DFT results

Compound & Symmetry & Case & Functional & Result \\
\hline
Y$_3$VO$_6$ & R-3 & - & r2SCAN+U & formation energy -3.60 eV atom⁻¹ \\
RbCuO$_2$ & Cmcm & - & DFT-HSE06 & calculated bandgap energy 3.05 eV \\
L12 ScPt$_3$ & Pm-3m & - & r2SCAN+rVV10 & net magnetic moment μ 0.00 μB/atom \\
In(CH$_2$N$_2$)(CH$_3$PO$_3$N$_2$)(CH$_5$PO$_3$N$_2$)$_2$(OH)·2H$_2$O & P1 & - & HSE06+D3 & formation energy -0.85 eV atom⁻¹ \\
Y3AcBi8Ta4O28 & P2/m & - & r2SCANh & volume per atom 14.7 Å³/atom \\
(101)-oriented KBaVO$_4$ surface & Pnma & - & DFT-r2SCAN & surface energy per unit area 0.51 J m-2 \\
AgMnVO4 & Pnma & - & r2SCAN+U & modulus of rigidity (G) 35 GPa; modulus of elasticity 95 GPa \\
Y2Au3Al5 & Ibam & - & DFT-r2SCAN & modulus of rigidity (G) 46 GPa; modulus of elasticity 121 GPa \\
Fe$_5$Pt$_3$ & Cmmm & - & DFT-r2SCAN & modulus of rigidity (G) 54 GPa; modulus of elasticity 149 GPa \\
Ac2InTe & Fm-3m & - & r2SCAN+rVV10 & formation energy -0.90 eV atom⁻¹ \\
(110)-oriented Hf$_3$Zn$_3$O surface & Fd-3m & - & DFT-r2SCAN & surface energy per unit area 1.78 J m-2 \\
BaCa$_2$Si$_3$O$_9$ & P-1 & V$_\text{O}^{0}$ center & DFT-r2SCAN & change in net spin moment caused by a single vacancy 0.00 μ_B \\